DFT-r2SCAN predicts that Ge<sub>6</sub>Mn<sub>6</sub>Sc (space group P6/mmm, hexagonal) has a ⟨q<sub>Bader</sub>⟩(Sc) of 1.56 e, a ⟨q<sub>Bader</sub>⟩(Mn) of 0.26 e and a ⟨q<sub>Bader</sub>⟩(Ge) of -0.52 e.
DFT-r2SCAN predicts that As<sub>5</sub>Cu<sub>4</sub>Zr<sub>2</sub> (space group I4/mmm, tetragonal) has a Cu NQCC (absolute value) of 5.84 MHz and a highest nuclear quadrupole resonance frequency of copper of 2.95 MHz.
DFT-r2SCAN predicts that IrNbRhW (space group I-4m2, tetragonal) has a density of states at the Fermi energy including spin-orbit interaction of 0.67 per eV per atom and a cohesive energy E<sub>c</sub> including the spin-orbit interaction of 6.77 eV/atom.
DFT-r2SCAN gives In<sub>8</sub>Mg<sub>2</sub>Sn (space group C2/m, monoclinic) a spectral reflectance R(λ) at 450 nm of 85 %, a spectral reflectance R(λ) at 550 nm of 84 %, a spectral reflectance R(λ) at 633 nm of 85 % and a spectral reflectance R(λ) at 650 nm of 85 %.
r2SCAN+rVV10 predicts that C<sub>15</sub>H<sub>9</sub>N (space group Fdd2, orthorhombic) has a calculated E<sub>g</sub>^dir of 2.76 eV.
r2SCAN+U shifted to the HSE06 gap gives Cr<sub>2</sub>O<sub>8</sub>Sr<sub>3</sub> (space group P1, triclinic) a calculated absorption onset relative to the band gap of 0.07 eV, a photon energy at which the direct absorption coefficient reaches 10 μm⁻¹ of 2.50 eV, a direct-transition absorption coefficient α(589 nm) of 0.00 per μm and a limiting efficiency of a 0.5-micrometre-thick solar cell based on the direct absorption spectrum of 10.6 %.
r2SCAN with spin–orbit coupling predicts that C<sub>12</sub>H<sub>14</sub>Cl<sub>2</sub>N<sub>2</sub>Pd (space group P-1, triclinic) has a r2SCAN gap with SOC of 2.72 eV.
DFT-r2SCAN gives Ag<sub>3</sub>Ba<sub>2</sub>In<sub>4</sub>Sn (space group P-4m2, tetragonal) a density of electronic states at ε<sub>F</sub> of 0.47 per eV per atom.